DFT results

## FeCuAl (P4/nmm), all spins aligned parallel
r²SCAN results
V/N: 12 Å³ per atom

## zircon-type lutetium orthoarsenate
r²SCAN results
median energy of optical transitions: 10.63 eV

## Hg3Pb2S2Te3 (Cm), on the lattice of Cd2Hg3S2Te3
GGA-PBEsol results
remark: doubtful: the gap is so narrow that the bands may be inverted
hole effective mass m_h* harmonically averaged over directions: 0.277 mₑ

## MnFeHfGe2 (I-4m2)
GGA-PBEsol results
V/N: 15 Å³ per atom